Calculated properties

Compound & Symmetry & System & Functional & Remark & Electron affinity [eV] \\
\hline
orthorhombic Ag2GeSTe2(010) surface & Cmc2_1, no. 36 & t_film = 3.6 Å & TM & - & 3.70 \\
rhombohedral MgCdSeTe(11-20) surface & R3m, no. 160 & t_film = 8.8 Å & r2SCAN+D3(BJ)-ATM & - & 3.50 \\
monoclinic Tl4SSe(010) surface & C2/m, no. 12 & t_film = 8.7 Å & vdW-DF2 & - & 3.81 \\
orthorhombic Ag2SnTe3(110) surface & Cmc2_1, no. 36 & t_film = 13.5 Å & DFT (LDA) & - & 4.61 \\
trigonal Mg2PbS3(11-20) surface & P-3m1, no. 164 & t_film = 7.6 Å & WC & - & 3.42 \\
monoclinic Cs2CaCd2S4(010) surface & C2/m, no. 12 & t_film = 6.3 Å & DFT-r2SCAN & doubtful: the cell's symmetry or starting geometry may have kept it from a lower structure & 2.33 \\
hexagonal KLiS(11-20) surface & P6_3/mmc, no. 194 & t_film = 10.4 Å & DFT (LDA) & - & 2.29 \\
Ti2RuNiSb2 & I-42d & (110) surface, 4.2 Å film & TASK & - & 3.38 \\
cobaltite (CoAsS) & - & (010) surface, t_film = 16.5 Å & PBEsol+U & - & 4.72 \\
orthorhombic Ag2HgSI2(100) surface & Cmc2_1, no. 36 & t_film = 13.6 Å & DFT-PBEsol & - & 4.34 \\
GeO & - & sheet & r2SCAN+rVV10 & - & 2.92 \\
orthorhombic BiInO3(001) surface & Pnma, no. 62 & t_film = 11.2 Å & DFT-r2SCAN & - & 2.65 \\
monoclinic SrGeV2O8(100) surface & C2/m, no. 12 & t_film = 4.2 Å & MGGAC & - & 5.62 \\
Cd2Hg3S3Se2 & Imm2 & (010) surface, 6.3 Å film & SOGGA & - & 4.46 \\
Ca2PbBr6 & - & Pb_Ca^0 defect in a sheet, 27-atom host supercell & r2SCAN+rVV10 & - & 3.44 \\
PtTeCl2 & - & neutral Te-on-Pt antisite in a sheet, 32-atom cell & DFT-r2SCAN & - & 5.19 \\
monoclinic SrSnS2(010) surface & Cm, no. 8 & t_film = 8.8 Å & MS2 & - & 2.60 \\
rhombohedral MgPb3S2Se2(11-20) surface & R3m, no. 160 & t_film = 4.1 Å & HISS+SOC & - & 3.08 \\
NiSiO3 & C2/c & (001) surface, 9.7 Å film & r2SCAN+rVV10 & doubtful: the cells may differ in a second way, such as a distortion that only some of them made, so their differences needn't come from the stated change & 5.20 \\
tetragonal SrSiAs2(110) surface & I-42d, no. 122 & t_film = 12.6 Å & MS2 & - & 2.89 \\
monoclinic SrHOBr(010) surface & C2/m, no. 12 & t_film = 6.4 Å & DFT-r2SCAN & - & 1.31 \\
monoclinic SrZrO3(001) surface & C2/c, no. 15 & t_film = 8.3 Å & DFT-HSE06 & - & 1.82 \\
Rb2NiH4 & I4/mmm & (100) surface, 11.7 Å film & GAM & - & 1.94 \\
Li2YO6I & R-3 & (11-20) surface, 10.3 Å film & SG4 & - & 4.86 \\